amorphous phase of In-Ga-Zn-O with 1:2:1 cation stoichiometry, O atom (bonded to 1 In and 3 Ga; to 1 In and 2 Ga without the defect; 3.99 Å from the defect) at an O vacancy (charge +2; the missing O was bonded to 3 Ga; nearest metals Ga at 2.5 Å, Ga at 2.7 Å, Ga at 3.3 Å, Zn at 3.3 Å and Zn at 3.4 Å) by LAK on r2SCAN geometries (remark: such values missed their lab check; a learned potential made the glass; includes a lasting rearrangement of the glass) => nuclear quadrupole coupling constant C_Q of ¹⁷O -3.22 MHz
non-crystalline InGaZnO4 formed by cooling at 3 kelvin per picosecond, O atom (bonded to 1 In, 1 Ga and 1 Zn at 1.82 to 2.09 Å), undefected host, quenched structure no. 5 by LAK on r2SCAN geometries (remark: such values missed their lab check; a learned potential made the glass) => nuclear quadrupole coupling constant C_Q of ¹⁷O 5.36 MHz
a-GaZnO (Ga:Zn = 1:1), O atom (bonded to 1 Ga and 2 Zn at 1.83 to 1.97 Å) (the higher in coupling of 2 such), undefected host, quenched structure no. 1 by LAK on r2SCAN geometries (remark: such values missed their lab check; a learned potential made the glass) => nuclear quadrupole coupling constant C_Q of ¹⁷O 3.82 MHz
amorphous phase of In-Ga-Zn-O with 1:1:2 cation stoichiometry, O atom (bonded to 1 In, 1 Ga and 1 Zn; 3.15 Å from the defect) at an O vacancy (charge +2; the missing O was bonded to 2 In and 2 Zn; nearest metals Zn at 1.7 Å, In at 2.6 Å, Ga at 3.0 Å, Zn at 3.1 Å and Zn at 3.2 Å) by LAK on r2SCAN geometries (remark: such values missed their lab check; a learned potential made the glass; includes a lasting rearrangement of the glass) => nuclear quadrupole coupling constant C_Q of ¹⁷O 6.72 MHz
a-InGaO (In:Ga = 3:1), O atom (bonded to 3 In; 3.05 Å from the defect) at interstitial H (charge -1; as H on metal; nearest metals Ga at 1.7 Å, In at 1.7 Å, Ga at 2.6 Å, In at 2.9 Å and In at 3.4 Å) by r²SCAN (remark: such values missed their lab check; a learned potential made the glass; usually not the lowest form at this charge; includes a lasting rearrangement of the glass) => nuclear quadrupole coupling constant C_Q of ¹⁷O 5.04 MHz, quadrupole asymmetry parameter η 0.34
amorphous phase of In-Ga-Zn-O with 1:3:6 cation stoichiometry, O atom (bonded to 2 Ga and 2 Zn; 3.11 Å from the defect) at an O vacancy (charge 0; the missing O was bonded to 1 In and 2 Zn; nearest metals Zn at 1.6 Å, Zn at 1.7 Å, In at 1.9 Å, Zn at 3.0 Å and Zn at 3.0 Å) by r²SCAN (remark: such values missed their lab check; a learned potential made the glass) => nuclear quadrupole coupling constant C_Q of ¹⁷O -2.27 MHz, quadrupole asymmetry parameter η 0.77
amorphous In-Ga-Zn oxide (In:Ga:Zn = 2:1:1), O atom (bonded to 3 In and 1 Zn; 3.56 Å from the defect) at an O vacancy holding one H (charge +1; as H on metal; the missing O was bonded to 2 In and 2 Zn; nearest metals Zn at 2.0 Å, In at 2.2 Å, In at 2.2 Å, Zn at 2.5 Å and Zn at 3.5 Å) by r²SCAN (remark: such values missed their lab check; a learned potential made the glass) => nuclear quadrupole coupling constant C_Q of ¹⁷O -2.97 MHz, quadrupole asymmetry parameter η 0.34
a-InZnO (In:Zn = 1:1), O atom (bonded to 3 In and 1 Zn; 2.72 Å from the defect) at an O vacancy holding two H (charge 0; as two H on metals; the missing O was bonded to 4 In; nearest metals In at 2.1 Å, In at 2.1 Å, In at 2.3 Å, In at 2.5 Å and In at 3.5 Å) by LAK on r2SCAN geometries (remark: such values missed their lab check; a learned potential made the glass; includes a lasting rearrangement of the glass; the sign means little, as η is near 1) => nuclear quadrupole coupling constant C_Q of ¹⁷O -1.43 MHz